crystal & system & method & remark & result \\
\hline
N_O defect near the interface between amorphous SiO$_{2}$ and the amorphous InGaZnO$_{4}$ beneath it & site with 1 Ga, 1 In and 1 Zn neighbors in amorphous InGaZnO$_{4}$, 2.5 Å away from interface 1 & HISS & one site in one model; shallow levels aren't counted; includes a wider rearrangement of the stack; a more oxidized form may be more stable; its depth differs with its charge & stable charge state at the VBM of amorphous InGaZnO$_{4}$ 5 e; most stable charge state when E$_{F}$ lies at the CBM of a-InGaZnO$_{4}$ -1 e \\
the reaction HCl* → Cl* + H* on Al/Ir-terminated IrAl(110) precovered with 7.8 Cl per nm² & 1.02 nm² cell & optB88-vdW//rev-vdW-DF2 & the same calculation in rev-vdW-DF2 missed its lab check on clean surfaces' barriers; the layer rearranges into a higher form than its reference, and a lower one may exist; the barrier may be too high, as the path starts above the reactants' lowest state & reverse barrier height, E$_{b}$,rev, from products at infinite separation on the surface 0.82 eV \\
hydroxylated β-Ga$_{2}$O$_{3}$(010) (5.8 terminal OH/nm², 5.8 bridging OH/nm²) & C atom (in C2H3O2; bonded to 2 O and C) of the adsorbed product of the step OH* + AcOH → OAc* + H2O, adsorption density 0.73 nm⁻² & r2SCAN ΔSCF on r2SCAN+rVV10 geometries & not checked against measurements; the product may have lower forms & C 1s BE shift due to initial-state effects (ref. C bound to 2 O and C in AcOH vapour) 0.23 eV \\
the reactant complex of the gas-phase abstraction GaF3 + GeH3 → GaF2 + GeH3F & doublet & ωB97X-D3(BJ) & - & length of the Ga–F bond that is cleaved in the reaction 1.75 Å; MBO of the Ga–F bond that breaks in the reaction 0.99; Ge–F separation for the bond created by the reaction 3.40 Å; Mayer bond order of the Ge–F bond formed in the reaction 0.03 \\
freestanding ZrO$_{2}$ membrane with (011) faces and 8 cation layers, derived from the polar oIII polymorph (Pca2_1) & [001] polar axis, nitrogen replacing surface oxygen, 1 × (2 N for 3 O) per face per 38 Å² & r2SCAN+rVV10 & not checked against measurements; the bare film is only metastable & ionisation energy change ΔIE from the bare film (bulk band-edge reference, two-face average) 0.46 eV \\
the reaction NiCp(NO)* → Ni(cyclo[CCHCHCHCH])(NO)* + H* on Ni/Si-terminated NiSi(010) (axes b < a < c) & - & harmonic transition-state theory on RPBE//rev-vdW-DF2 & an adsorbate's ring lies on the surface, and has nearly left its metal & log10(k$_{rev}$/s⁻¹) at 300 °C, per site at unit coverages 2.3 \\
H$_{2}$* → 2 H* on Al-terminated Al$_{3}$Ta(110) at 6.5 I nm⁻² precoverage & cell cross-section 1.4 nm^2 & rev-vdW-DF2 & this method missed its lab check on clean surfaces' barriers; the layer has a lower arrangement that the search missed; the layer rearranges into a higher form than its reference, and a lower one may exist; the saddle is mainly another motion than the bond's breaking & transition-state energy relative to the adsorbed reactant 0.82 eV; E$_{a}$,app (from the gas-phase reactant) 0.76 eV \\
magnesium substituted for titanium at the (113) twin boundary in C54-structured TiSi$_{2}$ & one solute per 0.72 nm² of boundary, lattice parameters ordered a < b < c & RPBE & not checked against measurements; the fracture surfaces are metastable & Rice-Wang ΔW$_{sep}$ per solute, no solute migration to a better surface site after cleavage (< 0 embrittling) -0.77 eV \\